Computed values

* tetragonal RhAu8 in #139, (001) surface, film thickness 4.1 Å: r2SCAN mean distance to the nearest neighbour 2.774 Å, distance between the film's outermost nuclei 2.246 Å, shortest distance between two atoms 2.739 Å
* Fe5Si in Cmmm, (010) surface, 11.8 Å film: PBEsol mean distance to the nearest neighbour 2.381 Å, distance between the film's outermost nuclei 9.806 Å, shortest distance between two atoms 2.370 Å
* Sr2Ag2Ge, (010) film, about 12 Å thick, orientation given in the ordered crystal's axes, with cadmium in place of the outermost silver: PBEsol mean distance to the nearest neighbour 2.918 Å, height between the outermost atoms 10.69 Å, distance from a replaced site to the nearest atom of the rest of the film 2.748 Å
* Sr2Cu3Al6, (10-10) film, about 13 Å thick, orientation given in the ordered crystal's axes, with silver in place of the outermost copper: PBEsol mean distance to the nearest neighbour 2.613 Å, height between the outermost atoms 11.73 Å, distance from a replaced site to the nearest atom of the rest of the film 2.492 Å
* orthorhombic Ti3MoIr in #63, (001) surface, film thickness 4.4 Å: r2SCAN mean distance to the nearest neighbour 2.483 Å, distance between the film's outermost nuclei 2.097 Å, shortest distance between two atoms 2.434 Å
* Cs2TlSb in Imm2, (010) surface, 9.4 Å film: HSE06 mean distance to the nearest neighbour 3.405 Å, distance between the film's outermost nuclei 8.017 Å, shortest distance between two atoms 2.967 Å
* Ta2MoO6 in P42/mnm, (001) surface, 4.3 Å film: r2SCAN mean distance to the nearest neighbour 1.957 Å, distance between the film's outermost nuclei 2.646 Å, shortest distance between two atoms 1.954 Å
* tetragonal AgCuZn2 in #119, (100) surface, film thickness 9.3 Å: r2SCAN mean distance to the nearest neighbour 2.608 Å, distance between the film's outermost nuclei 7.622 Å, shortest distance between two atoms 2.514 Å
* alpha-As, sheet, number of layers: 1: r2SCAN+D3(BJ) mean distance to the nearest neighbour 2.473 Å, height between the outermost atoms 1.370 Å, lattice constant a 3.566 Å
* orthorhombic EuFeO3 in #62, (100) surface, film thickness 10.7 Å: PBEsol (remark: not the ground state) mean distance to the nearest neighbour 1.964 Å, distance between the film's outermost nuclei 9.966 Å, shortest distance between two atoms 1.760 Å
* hexagonal Nb2Mn3Al in #194, (10-10) surface, film thickness 12.5 Å: PBEsol mean distance to the nearest neighbour 2.450 Å, distance between the film's outermost nuclei 11.46 Å, shortest distance between two atoms 1.983 Å
* tetragonal SmCo2Ge2 in #139, (101) surface, film thickness 11.0 Å: PBEsol mean distance to the nearest neighbour 2.410 Å, distance between the film's outermost nuclei 10.24 Å, shortest distance between two atoms 2.208 Å